Q: What does vdW-DF-C09 give for CsRb3Li2Sb2 (Pm) (remark: doubtful: it includes the strain energy of another functional's geometry)?
A: The energy of mixing from Cs2LiSb and Rb2LiSb in the Cmcm structure is 2.804 meV/atom.